Computed values

HCOOH* → HCOO* + H* on Ru(0001) precovered with 9.8 CO/nm², supercell area of 1.02 nm² by RPBE//rev-vdW-DF2 (remark: any barrier to entering the layer is left out) -> E$_{TS}$ relative to the gas-phase reactant 0.96 eV
polar orthorhombic (Pca21) Hf0.5Zr0.5O2 with Al on 6.25% of the cation sites and compensating vacancies on 1.56% of the O sites, (001) film at -2% biaxial strain, one quasi-random Hf15Zr15Al2O63 cell, uniform polarization reversal with the polar and spacer layers swapping roles by HSE06 on r2SCAN+rVV10 geometries (remark: not checked against measurements) -> polarization reversal barrier 36.7 meV per formula unit